Calculated properties

compound & space group & functional & result \\
\hline
Rb3KMg2Sn2 & Pm & DFT-r2SCAN & quadrupole coupling size (Mg) 19.4 MHz; highest NQR line (Mg) 5.81 MHz \\
Ca3In3SnBi2 & P-62m & r2SCAN+rVV10 & quadrupole coupling size (Bi) 522 MHz; highest NQR line (Bi) 87.0 MHz \\